orthorhombic Nb3Sb2Ti3 (No. 25) was studied in DFT (r2SCAN), where its n(Ti 3d) per atom summed over filled states equals 3.0, its band center ε_3d − EF of occupied Ti states equals -1.30 eV, its n(Nb 4d) per atom summed over filled states equals 4.5, its band center ε_4d − EF of occupied Nb states equals -1.86 eV, its n(Sb 5s) per atom summed over filled states equals 1.4 and its band center ε_5s − EF of occupied Sb states equals -10.58 eV.

orthorhombic Ga2La3Ni2 (No. 57) was studied in DFT (r2SCAN), where its n(La 5d) per atom summed over filled states equals 2.3, its band center ε_5d − EF of occupied La states equals -1.99 eV, its n(La 4f) per atom summed over filled states equals 0.2, its band center ε_4f − EF of occupied La states equals -1.35 eV, its n(Ni 3d) per atom summed over filled states equals 8.8 and its band center ε_3d − EF of occupied Ni states equals -1.92 eV.

Within DFT (r2SCAN), cubic AlCoCuV (No. 216) is found to have a n(Al 3p) per atom summed over filled states of 2.8 and a band center ε_3p − EF of occupied Al states of -3.82 eV.

MgCoP4O12 (C2/c) was studied in r2SCAN+U, where its n(Co 3d) per atom summed over filled states equals 7.2, its barycentre of the filled part of the Co 3d band referenced to the valence band edge Ev equals -2.18 eV, its n(P 3p) per atom summed over filled states equals 1.1, its barycentre of the filled part of the P 3p band referenced to the valence band edge Ev equals -6.54 eV, its n(O 2p) per atom summed over filled states equals 5.0 and its barycentre of the filled part of the O 2p band referenced to the valence band edge Ev equals -3.89 eV.

Within DFT (r2SCAN), hexagonal GdN3Zn3 (No. 194) is found to have a n(Gd 5d) per atom summed over filled states of 1.6, a barycentre of the filled part of the Gd 5d band referenced to the valence band edge Ev of -3.49 eV, a n(Gd 4f) per atom summed over filled states of 7.1, a barycentre of the filled part of the Gd 4f band referenced to the valence band edge Ev of -3.96 eV, a n(Zn 3d) per atom summed over filled states of 10 and a barycentre of the filled part of the Zn 3d band referenced to the valence band edge Ev of -6.55 eV.

RbUO2(NO3)3 (R-3c) was studied in DFT (r2SCAN), where its n(Rb 4p) per atom summed over filled states equals 6.0, its barycentre of the filled part of the Rb 4p band referenced to the valence band edge Ev equals -7.48 eV, its n(U 6d) per atom summed over filled states equals 1.7, its barycentre of the filled part of the U 6d band referenced to the valence band edge Ev equals -3.12 eV, its n(U 5f) per atom summed over filled states equals 2.6 and its barycentre of the filled part of the U 5f band referenced to the valence band edge Ev equals -1.18 eV.

Within r2SCAN+rVV10, triclinic C12H10BiBr3N2 (No. 2) is found to have a n(N 2p) per atom summed over filled states of 3.6, a barycentre of the filled part of the N 2p band referenced to the valence band edge Ev of -4.62 eV, a n(H 1s) per atom summed over filled states of 0.7, a barycentre of the filled part of the H 1s band referenced to the valence band edge Ev of -5.93 eV, a n(C 2p) per atom summed over filled states of 2.8 and a barycentre of the filled part of the C 2p band referenced to the valence band edge Ev of -5.03 eV.

cubic Ba2HfO6Ti (No. 225) was studied in DFT (r2SCAN), where its n(O 2p) per atom summed over filled states equals 5.1 and its barycentre of the filled part of the O 2p band referenced to the valence band edge Ev equals -1.87 eV.

Within r2SCAN+rVV10, monoclinic F6PbTh (No. 13) is found to have a n(Pb 6s) per atom summed over filled states of 1.9, a barycentre of the filled part of the Pb 6s band referenced to the valence band edge Ev of -3.81 eV, a n(Pb 6p) per atom summed over filled states of 0.6, a barycentre of the filled part of the Pb 6p band referenced to the valence band edge Ev of -3.16 eV, a n(Th 6d) per atom summed over filled states of 1.1 and a barycentre of the filled part of the Th 6d band referenced to the valence band edge Ev of -3.46 eV.

Within r2SCAN+rVV10, C26H32Cl2MnN4O2 (P-1) is found to have a n(N 2p) per atom summed over filled states of 4.0, a barycentre of the filled part of the N 2p band referenced to the valence band edge Ev of -6.82 eV, a n(H 1s) per atom summed over filled states of 0.6, a barycentre of the filled part of the H 1s band referenced to the valence band edge Ev of -7.15 eV, a n(Mn 3d) per atom summed over filled states of 5.2 and a barycentre of the filled part of the Mn 3d band referenced to the valence band edge Ev of -2.07 eV.

La4CuAl (P21/m) was studied in DFT (r2SCAN), where its n(Al 3p) per atom summed over filled states equals 2.0 and its band center ε_3p − EF of occupied Al states equals -1.31 eV.

orthorhombic NSbSc4Sn (No. 63) was studied in DFT (r2SCAN), where its n(Sc 3d) per atom summed over filled states equals 1.8, its band center ε_3d − EF of occupied Sc states equals -2.49 eV, its n(Sn 5s) per atom summed over filled states equals 1.4, its band center ε_5s − EF of occupied Sn states equals -7.97 eV, its n(Sn 5p) per atom summed over filled states equals 3.4 and its band center ε_5p − EF of occupied Sn states equals -2.39 eV.

Eu3Rh2B2N3 (I4/mmm) was studied in DFT (r2SCAN), where its n(Eu 5d) per atom summed over filled states equals 1.3, its band center ε_5d − EF of occupied Eu states equals -2.67 eV, its n(Eu 4f) per atom summed over filled states equals 6.6, its band center ε_4f − EF of occupied Eu states equals -0.48 eV, its n(Rh 4d) per atom summed over filled states equals 8.2 and its band center ε_4d − EF of occupied Rh states equals -2.64 eV.

orthorhombic NiTe5V (No. 63) was studied in r2SCAN+rVV10, where its n(Ni 3d) per atom summed over filled states equals 8.8, its band center ε_3d − EF of occupied Ni states equals -2.42 eV, its n(V 3d) per atom summed over filled states equals 4.0, its band center ε_3d − EF of occupied V states equals -1.75 eV, its n(Te 5s) per atom summed over filled states equals 1.9 and its band center ε_5s − EF of occupied Te states equals -11.48 eV.

monoclinic Ba3In7Sn4 (No. 12) was studied in DFT (r2SCAN), where its n(Ba 5p) per atom summed over filled states equals 6.0, its band center ε_5p − EF of occupied Ba states equals -14.31 eV, its n(In 5s) per atom summed over filled states equals 1.4, its band center ε_5s − EF of occupied In states equals -5.07 eV, its n(In 5p) per atom summed over filled states equals 2.0 and its band center ε_5p − EF of occupied In states equals -3.22 eV.

tetragonal ErZn12 (No. 139) was studied in DFT (r2SCAN), where its n(Er 5d) per atom summed over filled states equals 3.2, its band center ε_5d − EF of occupied Er states equals -2.27 eV, its n(Zn 3d) per atom summed over filled states equals 10 and its band center ε_3d − EF of occupied Zn states equals -7.86 eV.

Within DFT (r2SCAN), monoclinic Ca2MgO6Ru (No. 12) is found to have a n(Ru 4d) per atom summed over filled states of 5.4, a band center ε_4d − EF of occupied Ru states of -5.04 eV, a n(O 2p) per atom summed over filled states of 5.1 and a band center ε_2p − EF of occupied O states of -2.81 eV.

Within r2SCAN+rVV10, monoclinic BaPbSn2Te4 (No. 10) is found to have a n(Ba 5p) per atom summed over filled states of 6.0, a barycentre of the filled part of the Ba 5p band referenced to the valence band edge Ev of -13.30 eV, a n(Pb 6s) per atom summed over filled states of 1.9, a barycentre of the filled part of the Pb 6s band referenced to the valence band edge Ev of -7.88 eV, a n(Pb 6p) per atom summed over filled states of 1.8 and a n(Sn 5s) per atom summed over filled states of 1.9.

Within DFT (r2SCAN), tetragonal Al2Ir2Mn3Ti (No. 115) is found to have a n(Al 3p) per atom summed over filled states of 2.6 and a band center ε_3p − EF of occupied Al states of -3.89 eV.

Within DFT (r2SCAN), Ca2ScGaO (P4/mmm) is found to have a n(O 2p) per atom summed over filled states of 5.2 and a band center ε_2p − EF of occupied O states of -5.78 eV.

Within DFT (r2SCAN), Fe2ZrAl (Fm-3m) is found to have a n(Fe 3d) per atom summed over filled states of 6.8, a band center ε_3d − EF of occupied Fe states of -2.14 eV, a n(Zr 4d) per atom summed over filled states of 3.4, a band center ε_4d − EF of occupied Zr states of -2.21 eV, a n(Al 3p) per atom summed over filled states of 2.6 and a band center ε_3p − EF of occupied Al states of -2.86 eV.

orthorhombic In4La (No. 74) was studied in DFT (r2SCAN), where its n(In 5p) per atom summed over filled states equals 1.9 and its band center ε_5p − EF of occupied In states equals -2.99 eV.

Within DFT (r2SCAN), Zr3Pd (Cmcm) is found to have a n(Zr 4d) per atom summed over filled states of 3.0, a band center ε_4d − EF of occupied Zr states of -1.53 eV, a n(Pd 4d) per atom summed over filled states of 9.1 and a band center ε_4d − EF of occupied Pd states of -4.15 eV.

Within DFT (r2SCAN), Y2Ni4CuAs3 (P-4m2) is found to have a n(Y 4d) per atom summed over filled states of 2.2, a band center ε_4d − EF of occupied Y states of -3.00 eV, a n(Ni 3d) per atom summed over filled states of 8.9, a band center ε_3d − EF of occupied Ni states of -2.09 eV, a n(Cu 3d) per atom summed over filled states of 9.7 and a band center ε_3d − EF of occupied Cu states of -3.15 eV.

Within DFT (r2SCAN), Rh5AgIn4 (P4/mmm) is found to have a n(Rh 4d) per atom summed over filled states of 8.5, a band center ε_4d − EF of occupied Rh states of -2.18 eV, a n(Ag 4d) per atom summed over filled states of 9.8, a band center ε_4d − EF of occupied Ag states of -4.17 eV, a n(In 5s) per atom summed over filled states of 1.0 and a band center ε_5s − EF of occupied In states of -6.76 eV.

monoclinic InSn2Sr2 (No. 12) was studied in DFT (r2SCAN), where its n(Sn 5p) per atom summed over filled states equals 3.4 and its band center ε_5p − EF of occupied Sn states equals -2.16 eV.

Within DFT (r2SCAN), Fe4PdAl5 (P4/mmm) is found to have a n(Fe 3d) per atom summed over filled states of 7.0, a band center ε_3d − EF of occupied Fe states of -2.23 eV, a n(Pd 4d) per atom summed over filled states of 9.4, a band center ε_4d − EF of occupied Pd states of -4.13 eV, a n(Al 3p) per atom summed over filled states of 2.3 and a band center ε_3p − EF of occupied Al states of -4.14 eV.

Within DFT (r2SCAN), La2Rh3PtGa4 (P-4m2) is found to have a n(La 5d) per atom summed over filled states of 2.0, a band center ε_5d − EF of occupied La states of -2.80 eV, a n(La 4f) per atom summed over filled states of 0.2, a band center ε_4f − EF of occupied La states of -1.94 eV, a n(Rh 4d) per atom summed over filled states of 8.4 and a band center ε_4d − EF of occupied Rh states of -2.52 eV.

Within DFT (r2SCAN), Sc2Ni3Al9 (C2/c) is found to have a n(Sc 3d) per atom summed over filled states of 2.1, a band center ε_3d − EF of occupied Sc states of -2.39 eV, a n(Ni 3d) per atom summed over filled states of 8.9, a band center ε_3d − EF of occupied Ni states of -3.08 eV, a n(Al 3p) per atom summed over filled states of 2.3 and a band center ε_3p − EF of occupied Al states of -4.34 eV.

monoclinic Ca2GaO6Pt (No. 14) was studied in DFT (r2SCAN), where its n(Pt 5d) per atom summed over filled states equals 7.4, its band center ε_5d − EF of occupied Pt states equals -4.31 eV, its n(Ga 4s) per atom summed over filled states equals 0.5, its band center ε_4s − EF of occupied Ga states equals -6.81 eV, its n(Ga 4p) per atom summed over filled states equals 0.7 and its band center ε_4p − EF of occupied Ga states equals -4.61 eV.

triclinic C24H24MnN6O10 (No. 2) was studied in r2SCAN+rVV10, where its n(N 2p) per atom summed over filled states equals 2.8, its barycentre of the filled part of the N 2p band referenced to the valence band edge Ev equals -6.85 eV, its n(H 1s) per atom summed over filled states equals 0.6, its barycentre of the filled part of the H 1s band referenced to the valence band edge Ev equals -7.27 eV, its n(Mn 3d) per atom summed over filled states equals 5.2 and its barycentre of the filled part of the Mn 3d band referenced to the valence band edge Ev equals -1.96 eV.

Within DFT (r2SCAN), cubic In5O12Y3 (No. 230) is found to have a n(O 2p) per atom summed over filled states of 5.0 and a barycentre of the filled part of the O 2p band referenced to the valence band edge Ev of -1.79 eV.